Computed values

According to r2SCAN meta-GGA, Cd<sub>2</sub>ZnS<sub>3</sub> [Cmc2<sub>1</sub>, no. 36] (temperature: 300) has a lattice thermal conductivity in its best direction at 300 K by the Boltzmann equation in r2SCAN of 9.45 W/(m K), a mean lattice thermal conductivity with one isotope of each element at 300 K by the Boltzmann equation in r2SCAN of 9.34 W/(m K), a share of the heat-carrying phonons' scattering that is by four-phonon collisions at 300 K by the Boltzmann equation in r2SCAN of 21.5 %, a free path beyond which half of the heat is carried at 300 K by the Boltzmann equation in r2SCAN of 183.0 nm, a lattice thermal conductivity along a at 300 K by the Boltzmann equation in r2SCAN of 8.44 W/(m K) and a lattice thermal conductivity along b at 300 K by the Boltzmann equation in r2SCAN of 9.16 W/(m K).

According to r2SCAN+rVV10, ordered Cd<sub>0.8</sub>Zn<sub>0.2</sub>Te [I-4, no. 82] (temperature: 300) has a lattice thermal conductivity in its best direction at 300 K by the Boltzmann equation in r2SCAN of 4.35 W/(m K), a mean lattice thermal conductivity with one isotope of each element at 300 K by the Boltzmann equation in r2SCAN of 4.15 W/(m K), a share of the heat-carrying phonons' scattering that is by four-phonon collisions at 300 K by the Boltzmann equation in r2SCAN of 24.7 %, a free path beyond which half of the heat is carried at 300 K by the Boltzmann equation in r2SCAN of 180.1 nm, a lattice thermal conductivity along a at 300 K by the Boltzmann equation in r2SCAN of 4.35 W/(m K) and a lattice thermal conductivity along b at 300 K by the Boltzmann equation in r2SCAN of 4.35 W/(m K).

At the r2SCAN meta-GGA level, dolomite calcium magnesium dicarbonate [R-3, no. 148] shows a lattice thermal conductivity in its best direction at 300 K by the Boltzmann equation in r2SCAN of 7.64 W/(m K).

At the r2SCAN meta-GGA level, SrGaTaO<sub>5</sub> [C2/c, no. 15] shows a lattice thermal conductivity in its best direction at 300 K by the Boltzmann equation in r2SCAN of 5.55 W/(m K).

According to r2SCAN meta-GGA, calcium ferrite-type CaAl<sub>2</sub>O<sub>4</sub> [Pnma, no. 62] has a lattice thermal conductivity in its best direction at 300 K by the Boltzmann equation in r2SCAN of 22.25 W/(m K) and a rise in the lattice thermal conductivity in r2SCAN at 300 K with one isotope of each element of 1.17 %.

At the r2SCAN+rVV10 level, BiInS3 [P21/m] shows a lattice thermal conductivity in its best direction at 300 K by the Boltzmann equation in r2SCAN of 2.40 W/(m K).

According to r2SCAN+rVV10, Bi3Se4Br [C2/m] has a lattice thermal conductivity in its best direction at 300 K by the Boltzmann equation in r2SCAN of 1.41 W/(m K).

At the r2SCAN+rVV10 level, Na<sub>2</sub>ZnSe<sub>2</sub> [Ibam, no. 72] shows a lattice thermal conductivity in its best direction at 300 K by the Boltzmann equation in r2SCAN of 1.54 W/(m K).

At the r2SCAN meta-GGA level, ordered Ga<sub>0.75</sub>Al<sub>0.25</sub>N [Pm, no. 6] shows a lattice thermal conductivity in its best direction at 300 K by the Boltzmann equation in r2SCAN of 164.62 W/(m K).

According to r2SCAN meta-GGA, ordered Mg<sub>0.6</sub>Hg<sub>0.4</sub>Se [Imm2, no. 44] (temperature: 300) has a lattice thermal conductivity in its best direction at 300 K by the Boltzmann equation in r2SCAN of 2.05 W/(m K), a mean lattice thermal conductivity with one isotope of each element at 300 K by the Boltzmann equation in r2SCAN of 1.37 W/(m K), a share of the heat-carrying phonons' scattering that is by four-phonon collisions at 300 K by the Boltzmann equation in r2SCAN of 25.7 %, a free path beyond which half of the heat is carried at 300 K by the Boltzmann equation in r2SCAN of 14.2 nm, a lattice thermal conductivity along a at 300 K by the Boltzmann equation in r2SCAN of 2.05 W/(m K) and a lattice thermal conductivity along b at 300 K by the Boltzmann equation in r2SCAN of 0.96 W/(m K).

According to r2SCAN meta-GGA, SrCd2P2 [P-3m1] has a lattice thermal conductivity in its best direction at 300 K by the Boltzmann equation in r2SCAN of 4.46 W/(m K).

According to r2SCAN meta-GGA, AgSbTe [Pnma, no. 62] (temperature: 300) (remark: without scattering by electrons) has a lattice thermal conductivity in its best direction at 300 K by the Boltzmann equation in r2SCAN of 1.78 W/(m K), a mean lattice thermal conductivity with one isotope of each element at 300 K by the Boltzmann equation in r2SCAN of 1.45 W/(m K), a lattice thermal conductivity along a at 300 K by the Boltzmann equation in r2SCAN of 1.20 W/(m K), a lattice thermal conductivity along b at 300 K by the Boltzmann equation in r2SCAN of 1.78 W/(m K) and a lattice thermal conductivity along c at 300 K by the Boltzmann equation in r2SCAN of 1.34 W/(m K).

According to r2SCAN+rVV10, MgInAlS<sub>4</sub> [P3m1, no. 156] (temperature: 300) has a lattice thermal conductivity in its best direction at 300 K by the Boltzmann equation in r2SCAN of 15.31 W/(m K), a mean lattice thermal conductivity with one isotope of each element at 300 K by the Boltzmann equation in r2SCAN of 10.78 W/(m K), a share of the heat-carrying phonons' scattering that is by four-phonon collisions at 300 K by the Boltzmann equation in r2SCAN of 9.3 %, a free path beyond which half of the heat is carried at 300 K by the Boltzmann equation in r2SCAN of 42.9 nm, a lattice thermal conductivity along a at 300 K by the Boltzmann equation in r2SCAN of 15.31 W/(m K) and a lattice thermal conductivity along b at 300 K by the Boltzmann equation in r2SCAN of 15.31 W/(m K).

According to r2SCAN meta-GGA, AgMg<sub>2</sub>GaTe<sub>4</sub> [I-4, no. 82] (temperature: 300) has a lattice thermal conductivity in its best direction at 300 K by the Boltzmann equation in r2SCAN of 3.06 W/(m K), a mean lattice thermal conductivity with one isotope of each element at 300 K by the Boltzmann equation in r2SCAN of 2.91 W/(m K), a share of the heat-carrying phonons' scattering that is by four-phonon collisions at 300 K by the Boltzmann equation in r2SCAN of 22.1 %, a free path beyond which half of the heat is carried at 300 K by the Boltzmann equation in r2SCAN of 106.6 nm, a lattice thermal conductivity along a at 300 K by the Boltzmann equation in r2SCAN of 3.06 W/(m K) and a lattice thermal conductivity along b at 300 K by the Boltzmann equation in r2SCAN of 3.06 W/(m K).

At the r2SCAN+rVV10 level, CsCu<sub>3</sub>TiSe<sub>4</sub> [P2<sub>1</sub>/m, no. 11] shows a lattice thermal conductivity in its best direction at 300 K by the Boltzmann equation in r2SCAN of 1.02 W/(m K).

At the r2SCAN meta-GGA level, ordered MgSn<sub>0.5</sub>Ge<sub>0.5</sub>As<sub>2</sub> [I-4, no. 82] shows a lattice thermal conductivity in its best direction at 300 K by the Boltzmann equation in r2SCAN of 13.97 W/(m K).

According to r2SCAN meta-GGA, ZnAlON [Pmc21] has a lattice thermal conductivity in its best direction at 300 K by the Boltzmann equation in r2SCAN of 28.86 W/(m K).

At the r2SCAN meta-GGA level, CuGa<sub>3</sub>P<sub>2</sub>Se<sub>2</sub> [Fmm2, no. 42] (temperature: 300) shows a lattice thermal conductivity in its best direction at 300 K by the Boltzmann equation in r2SCAN of 15.23 W/(m K), a mean lattice thermal conductivity with one isotope of each element at 300 K by the Boltzmann equation in r2SCAN of 13.72 W/(m K), a share of the heat-carrying phonons' scattering that is by four-phonon collisions at 300 K by the Boltzmann equation in r2SCAN of 9.0 %, a free path beyond which half of the heat is carried at 300 K by the Boltzmann equation in r2SCAN of 144.0 nm, a lattice thermal conductivity along a at 300 K by the Boltzmann equation in r2SCAN of 15.23 W/(m K) and a lattice thermal conductivity along b at 300 K by the Boltzmann equation in r2SCAN of 13.30 W/(m K).

According to r2SCAN+rVV10, SbS2 [P21] has a lattice thermal conductivity in its best direction at 300 K by the Boltzmann equation in r2SCAN of 1.86 W/(m K).

According to r2SCAN meta-GGA, alpha-aluminium oxide [R-3c, no. 167] has a lattice thermal conductivity in its best direction at 300 K by the Boltzmann equation in r2SCAN of 38.19 W/(m K) and a rise in the lattice thermal conductivity in r2SCAN at 300 K with one isotope of each element of 0.15 %.

According to r2SCAN meta-GGA, Cu<sub>2</sub>CdSnSeS<sub>3</sub> [Cm, no. 8] has a lattice thermal conductivity in its best direction at 300 K by the Boltzmann equation in r2SCAN of 5.85 W/(m K).

According to r2SCAN+rVV10, ordered AlSb<sub>0.75</sub>As<sub>0.25</sub> [I-42m, no. 121] has a lattice thermal conductivity in its best direction at 300 K by the Boltzmann equation in r2SCAN of 41.14 W/(m K).

At the r2SCAN meta-GGA level, MgSiAsP [I2<sub>1</sub>2<sub>1</sub>2<sub>1</sub>, no. 24] shows a lattice thermal conductivity in its best direction at 300 K by the Boltzmann equation in r2SCAN of 19.06 W/(m K).

According to r2SCAN+rVV10, ordered In<sub>0.5</sub>Al<sub>0.5</sub>Sb [P-4m2, no. 115] has a lattice thermal conductivity in its best direction at 300 K by the Boltzmann equation in r2SCAN of 17.39 W/(m K) and a rise in the lattice thermal conductivity in r2SCAN with dispersion forces at 300 K with one isotope of each element of 0.73 %.